Calculated properties

[HSE06 on r²SCAN geometries] amorphous InGaZnO4 of low density (5.24 g/cm³), In atom (bonded to 6 O; 3.61 Å from the defect) at interstitial H (charge -1; as a hydroxyl; nearest metals Ga at 2.3 Å, Zn at 2.6 Å, Ga at 2.7 Å, Ga at 3.0 Å and In at 3.6 Å) (remark: such values missed their lab check, which had only other elements; a learned potential made the glass; metals trap two of the electrons, and in HSE06 such forms are almost never as stable as charge +1): ¹¹⁵In quadrupolar coupling constant C_Q = -197 MHz
[r²SCAN] amorphous indium-gallium oxide (3:1 In:Ga), In atom (bonded to 6 O at 2.10 to 2.50 Å), defect-free, melt-quenched sample 3 (remark: such values missed their lab check, which had only other elements; a learned potential made the glass): ¹¹⁵In quadrupolar coupling constant C_Q = -184 MHz, quadrupolar asymmetry = 0.84
[r²SCAN] amorphous oxide with a metal composition of In:Ga:Zn = 2:1:1, In atom (bonded to 5 O; 3.89 Å from the defect) at an O vacancy holding two H (charge +2; as one H on metal and a hydroxyl; the missing O was bonded to 1 In, 1 Ga and 2 Zn; nearest metals In at 1.8 Å, Zn at 2.0 Å, Zn at 2.2 Å, Ga at 2.4 Å and Zn at 3.6 Å) (remark: such values missed their lab check, which had only other elements; a learned potential made the glass): ¹¹⁵In quadrupolar coupling constant C_Q = 306 MHz, quadrupolar asymmetry = 0.81
[r²SCAN] amorphous oxide with a metal composition of In:Ga:Zn = 3:2:1, In atom (bonded to 6 O; 3.77 Å from the defect) at an O vacancy (charge 0; the missing O was bonded to 2 In and 1 Ga; nearest metals In at 1.8 Å, In at 2.3 Å, Ga at 2.6 Å, Ga at 3.0 Å and Ga at 3.3 Å) (remark: such values missed their lab check, which had only other elements; a learned potential made the glass; it may ionize in a larger cell): ¹¹⁵In quadrupolar coupling constant C_Q = -218 MHz, quadrupolar asymmetry = 0.70
[r²SCAN] amorphous indium-zinc oxide (1:3 In:Zn), In atom (bonded to 5 O; 3.04 Å from the defect) at interstitial H (charge +1; as a hydroxyl; nearest metals Zn at 2.3 Å, Zn at 2.4 Å, Zn at 2.5 Å, Zn at 2.6 Å and Zn at 2.7 Å) (remark: such values missed their lab check, which had only other elements; a learned potential made the glass): ¹¹⁵In quadrupolar coupling constant C_Q = 104 MHz, quadrupolar asymmetry = 0.60
[HSE06 on r²SCAN geometries] amorphous In-Ga-Zn oxide (In:Ga:Zn = 10:1:1), In atom (bonded to 5 O; to 6 O without the defect; 2.63 Å from the defect) at an O vacancy (charge +2; the missing O was bonded to 3 In and 1 Zn; nearest metals In at 2.5 Å, In at 2.5 Å, In at 2.6 Å, Zn at 2.7 Å and In at 3.3 Å) (remark: such values missed their lab check, which had only other elements; a learned potential made the glass): ¹¹⁵In quadrupolar coupling constant C_Q = 279 MHz
[HSE06 on r²SCAN geometries] amorphous oxide with a metal composition of In:Ga:Zn = 4:2:3, In atom (bonded to 5 O; 3.40 Å from the defect) at interstitial H (charge -1; as a hydroxyl; nearest metals Ga at 2.2 Å, Zn at 2.2 Å, Ga at 2.5 Å, Zn at 2.6 Å and In at 3.1 Å) (remark: such values missed their lab check, which had only other elements; a learned potential made the glass; metals trap two of the electrons, and in HSE06 such forms are almost never as stable as charge +1; includes a lasting rearrangement of the glass): ¹¹⁵In quadrupolar coupling constant C_Q = -312 MHz
[HSE06 on r²SCAN geometries] In₂O₃ with an amorphous structure, In atom (bonded to 6 O at 2.09 to 2.44 Å), defect-free, melt-quenched sample 4 (remark: such values missed their lab check, which had only other elements; a learned potential made the glass): ¹¹⁵In quadrupolar coupling constant C_Q = 246 MHz
[HSE06 on r²SCAN geometries] amorphous oxide with a metal composition of In:Ga:Zn = 3:1:1, In atom (bonded to 4 O; to 5 O without the defect; 2.71 Å from the defect) at an O vacancy (charge 0; the missing O was bonded to 3 In and 1 Ga; nearest metals Ga at 1.6 Å, In at 1.8 Å, In at 2.4 Å, In at 2.7 Å and In at 3.4 Å) (remark: such values missed their lab check, which had only other elements; a learned potential made the glass): ¹¹⁵In quadrupolar coupling constant C_Q = 272 MHz
[LAK on r²SCAN geometries] amorphous indium-zinc oxide (1:1 In:Zn), In atom (bonded to 5 O; 3.18 Å from the defect) at an O vacancy holding two H (charge +2; as one H on metal and a hydroxyl; the missing O was bonded to 2 In and 1 Zn; nearest metals Zn at 1.9 Å, In at 2.0 Å, In at 2.3 Å, In at 3.2 Å and In at 3.4 Å) (remark: such values missed their lab check, which had only other elements; a learned potential made the glass): ¹¹⁵In quadrupolar coupling constant C_Q = 249 MHz
[r²SCAN] amorphous indium-zinc oxide (2:1 In:Zn), In atom (bonded to 6 O at 2.10 to 2.30 Å), defect-free, melt-quenched sample 1 (remark: such values missed their lab check, which had only other elements; a learned potential made the glass): ¹¹⁵In quadrupolar coupling constant C_Q = -182 MHz, quadrupolar asymmetry = 0.59
[HSE06 on r²SCAN geometries] amorphous indium-zinc oxide (1:2 In:Zn), In atom (bonded to 5 O; to 6 O without the defect; 2.35 Å from the defect) at an O vacancy (charge +2; the missing O was bonded to 3 In and 1 Zn; nearest metals In at 2.3 Å, Zn at 2.5 Å, In at 2.7 Å, In at 3.2 Å and In at 3.3 Å) (remark: such values missed their lab check, which had only other elements; a learned potential made the glass): ¹¹⁵In quadrupolar coupling constant C_Q = -267 MHz
[HSE06 on r²SCAN geometries] amorphous oxide with a metal composition of In:Ga:Zn = 3:1:2, In atom (with a share of the trapped electrons; neighbours O at 2.06, 2.07, 2.17, 2.26 and 2.27 Å; nearest metal In at 3.02 Å; 4.7 Å from the defect) at an O vacancy holding one H (charge -1; as H on metal; the missing O was bonded to 2 In, 1 Ga and 1 Zn; nearest metals Zn at 1.9 Å, Ga at 2.0 Å, In at 2.1 Å, In at 2.4 Å and Ga at 3.4 Å) (remark: such values missed their lab check, which had only other elements; a learned potential made the glass; it may ionize in a larger cell; metals trap two of the electrons, and in HSE06 such forms are almost never as stable as charge +1): ¹¹⁵In quadrupolar coupling constant C_Q = -201 MHz, quadrupolar asymmetry = 0.53
[LAK on r²SCAN geometries] amorphous oxide with a metal composition of In:Ga:Zn = 2:2:1, In atom (neighbours O at 2.02, 2.09, 2.21, 2.30, 2.32 and 2.34 Å; nearest metal Ga at 3.04 Å; 2.71 Å from the defect) at interstitial H (charge +1; as a hydroxyl; nearest metals In at 2.3 Å, In at 2.6 Å, In at 2.7 Å, In at 2.7 Å and Ga at 3.0 Å) (remark: such values missed their lab check, which had only other elements; a learned potential made the glass; includes a lasting rearrangement of the glass): ¹¹⁵In quadrupolar coupling constant C_Q = -365 MHz, quadrupolar asymmetry = 0.34
[LAK on r²SCAN geometries] amorphous In-Ga-Zn oxide (In:Ga:Zn = 4:1:1), In atom (bonded to 5 O and 1 H; to 6 O without the defect; 2.01 Å from the defect) at interstitial H (charge -1; as H on metal; nearest metals In at 1.8 Å, In at 2.0 Å, In at 2.9 Å, In at 3.0 Å and Ga at 3.0 Å) (remark: such values missed their lab check, which had only other elements; a learned potential made the glass; usually not the lowest form at this charge; the sign means little, as η is near 1): ¹¹⁵In quadrupolar coupling constant C_Q = -157 MHz